Calculated properties

Formula	Symmetry	Case	experiment	Theory	Remark	Result
Ti₂GaC MAX phase	P6₃/mmc	Si_{C} center, 12.5% Si-doped	-	r2SCAN+D3(BJ)	-	near-Fermi-level density of states (DOS, window half-width ≈ 0.4 eV) 0.392 states/eV per atom
triclinic LaAu₉Zn₃	P-1	Va_{Au}× center (12-fold site), 26-site supercell	-	r2SCAN+D3(BJ)-ATM+SOC	-	near-Fermi-level density of states (DOS, window half-width ≈ 0.4 eV) 0.331 states/eV per atom
monoclinic La₃Ir₃Ga₂	P2₁/m	-	-	hybrid DFT (HSE06)	-	near-Fermi-level density of states (DOS, window half-width ≈ 0.4 eV) 0.478 states/eV per atom
tetragonal CrCo₈	I4/mmm	-	-	DFT-PBEsol	doubtful	near-Fermi-level density of states (DOS, window half-width ≈ 0.4 eV) 1.286 states/eV per atom; spin polarization around the Fermi energy -43.83 %; maximum atom-resolved spin moment 1.660 μ_B
orthorhombic TiTaSi₄	F222	Va_{Ti}× center, 36-site supercell	-	DFT (r2SCAN)	-	near-Fermi-level density of states (DOS, window half-width ≈ 0.4 eV) 0.288 states/eV per atom
orthorhombic BaSi	Pnma	Va_{Ba}× center, 32-site supercell	-	DFT (r2SCAN)	-	near-Fermi-level density of states (DOS, window half-width ≈ 0.4 eV) 0.387 states/eV per atom
trigonal TaNbVN₃	P3m1	C_{N} center (next to 3 Nb and 3 Ta), 8.33% C-doped	-	hybrid DFT (HSE06)	-	near-Fermi-level density of states (DOS, window half-width ≈ 0.4 eV) 0.203 states/eV per atom
cubic HfIrCoIn	F-43m	Rh_{Co} center, site fraction 1/8	-	DFT-PBEsol	-	near-Fermi-level density of states (DOS, window half-width ≈ 0.4 eV) 0.467 states/eV per atom; spin polarization around the Fermi energy 19.10 %; total spin magnetic moment of the cell 7.975 μ_B; maximum atom-resolved spin moment 1.157 μ_B
WRuB4	P-6m2	Hf substituting for W, 1 in 4	-	WC	-	near-Fermi-level density of states (DOS, window half-width ≈ 0.4 eV) 0.334 states/eV per atom
tetragonal V₁₆CdIr₁₅	I4/mmm	-	-	hybrid DFT (HSE06)	-	near-Fermi-level density of states (DOS, window half-width ≈ 0.4 eV) 0.609 states/eV per atom
monoclinic BaAu₂Al₃	C2/m	-	-	MS0	-	near-Fermi-level density of states (DOS, window half-width ≈ 0.4 eV) 0.408 states/eV per atom
Sn3Ge7Si2	C2	neutral Sn vacancy (next to 3 Ge and 1 Sn), 36-atom cell	-	hybrid DFT (HSE06)	-	near-Fermi-level density of states (DOS, window half-width ≈ 0.4 eV) 0.143 states/eV per atom
tetragonal Ba₄GeP	P4/mmm	Va_{Ge}× center, 24-site supercell	-	r2SCAN+SOC	doubtful: the average over energy may be far from the value at the Fermi level itself, and can even change the other way	near-Fermi-level density of states (DOS, window half-width ≈ 0.4 eV) 0.690 states/eV per atom
tetragonal Mg₂Ir₅B₂Ge	P4/mbm	Sb_{Ge} center, site fraction 1/4	-	DFT (r2SCAN)	-	near-Fermi-level density of states (DOS, window half-width ≈ 0.4 eV) 0.165 states/eV per atom
rhombohedral LaYSbTe	R3m	Bi_{Sb} center, site fraction 1/7	-	DFT (r2SCAN)	-	near-Fermi-level density of states (DOS, window half-width ≈ 0.4 eV) 0.442 states/eV per atom
Mn3Si	Fm-3m	-	ordered moment 1.7 μB (DO3, for Mn, B site, neutron diffraction)	HISS	doubtful: the run may have ended in a false, metastable or unconverged electronic or spin state	near-Fermi-level density of states (DOS, window half-width ≈ 0.4 eV) 0.263 states/eV per atom; spin polarization around the Fermi energy 45.64 %; maximum atom-resolved spin moment 3.587 μ_B
tetragonal NbVMo₆	P4/mmm	W_{Mo} center (site 2 of 3), site fraction 1/24	-	OFR2	-	near-Fermi-level density of states (DOS, window half-width ≈ 0.4 eV) 0.544 states/eV per atom
CuZnCr4S8	I-4m2	neutral S vacancy (next to 3 Cr and 1 Cu), 28-atom cell	-	DFT-PBEsol	-	near-Fermi-level density of states (DOS, window half-width ≈ 0.4 eV) 0.267 states/eV per atom; spin polarization around the Fermi energy 83.13 %; total spin magnetic moment of the cell 23.96 μ_B; maximum atom-resolved spin moment 2.841 μ_B
hexagonal HfTaNi₆	P-6m2	Pt_{Ni} center (site 1 of 2), site fraction 1/18	-	optB86b-vdW	-	near-Fermi-level density of states (DOS, window half-width ≈ 0.4 eV) 0.467 states/eV per atom
orthorhombic Mn₂Co₃NiAu₂N	Fmm2	-	-	optB88-vdW	-	near-Fermi-level density of states (DOS, window half-width ≈ 0.4 eV) 0.829 states/eV per atom; spin polarization around the Fermi energy -21.23 %; maximum atom-resolved spin moment 2.907 μ_B
tetragonal FeAl₅	I4/mcm	Al_{Fe}× center, 24-site supercell	-	DFT-PBEsol	-	near-Fermi-level density of states (DOS, window half-width ≈ 0.4 eV) 0.435 states/eV per atom
tetragonal Cd₄Zr₃ScBi₄	I-42m	-	-	DFT-PBEsol	-	near-Fermi-level density of states (DOS, window half-width ≈ 0.4 eV) 0.566 states/eV per atom; mixing energy relative to CdScBi and CdZrBi in the P4/nmm structure 13.62 meV atom⁻¹
L12 FePd3	Pm-3m	Sc substituting for Fe, 1 in 8	-	HSE12s	-	near-Fermi-level density of states (DOS, window half-width ≈ 0.4 eV) 0.382 states/eV per atom; spin polarization around the Fermi energy -34.12 %; total spin magnetic moment of the cell 32.75 μ_B; maximum atom-resolved spin moment 4.028 μ_B
monoclinic NbPt₃	P2₁/m	Bi_{Nb} center (site 2 of 2), site fraction 1/8	-	DFT-PBEsol	-	near-Fermi-level density of states (DOS, window half-width ≈ 0.4 eV) 0.548 states/eV per atom